DFT results

| compound | space group | system | functional | remark | result |
|---|---|---|---|---|---|
| intermetallic AuCuNiSn | Ama2 | - | DFT-PBEsol | - | DOS near EF (about ±0.2 eV) 0.457 states/eV per atom |
| FeK2O6Se2 | R-3m | - | DFT-PBEsol | - | net magnetic moment μ 0.36 μ_B/atom |
| intermetallic HfMnRhNi | F-43m | - | revTPSS | - | DOS near EF (about ±0.2 eV) 0.819 states/eV per atom; mean magnitude of the group velocity on the Fermi surface 3.716 10⁵ m/s; spin polarization near EF -9.63 %; maximum site-projected spin moment 3.690 μ_B |
| tungsten gallium carbide W3GaC2 | P63/mmc | -2.4% biaxial strain in (0001), no Poisson relaxation | DFT (LDA) | - | calculated band-gap energy 0.00 eV |
| intermetallic Sc2PdRh | P4/mmm | keeping the Sc2NiPd lattice | DFT-PBEsol | - | DOS near EF (about ±0.4 eV) 0.547 states/eV per atom |
| LiLaS2 | R-3m | - | WC | - | volume per atom 22.3 Å3/atom |
| Ca2HgO2I2 | C2/m | on the lattice of Ca2HgO2Br2 | DFT-PBEsol | - | effective mass of electrons 0.43 m₀ |
| Ta3WSi3 | R3m | - | DFT-PBEsol | - | DOS near EF (about ±0.2 eV) 0.551 states/eV per atom |
| magnesium molybdenum indium oxide Mg2MoInO6 | R3 | biaxially strained by -1% in the (0001) plane | DFT-HSE06 | - | calculated band-gap energy 0.00 eV |
| C10H5F5Fe | P21/m | pressurized to 1 GPa | rVV10 | - | calculated min. direct gap 2.620 eV |
| AlZnSbO | P4/nmm | - | mBEEF | - | DOS near EF (about ±0.2 eV) 0.345 states/eV per atom |
| Sc2Ru6B | Fm-3m | - | DFT-PBEsol | - | DOS near EF (about ±0.2 eV) 1.344 states/eV per atom |
| Co4P4SSe3 | R3 | - | DFT-HSE06 | - | D_calc 6.217 g cm⁻³; nearest-neighbor distance averaged over all atoms 2.237 angstrom; lattice parameter a 7.792 angstrom; unit-cell parameter c 9.579 angstrom; average nearest-neighbor distance at the 6-coordinate Co site 2.302 angstrom |
| intermetallic CaGaPb | P63/mmc | - | DFT-PBEsol | - | volume per atom 25.9 Å3/atom |
| Cd2Hg2S3Se | Pm | - | PET-MAD-S 1.6 (machine-learned potential) | without LO-TO splitting | maximum zone-center phonon frequency (no LO-TO splitting) 278 cm^-1 |
| zinc arsenide Zn4As | Pm-3m | - | vdW-DF-cx | - | volume per atom 22.8 Å3/atom |